Calculated properties

r2SCAN+rVV10 predicts that one Re atom adsorbed on Si(111) with each topmost Si atom capped by a single H (including any reaction with the surface) (remark: this method missed its lab check; it reacts with the surface, and a lower structure may well be missing) has a −E_ads, relative to the free atom (positive for stable adsorption) of 4.44 eV.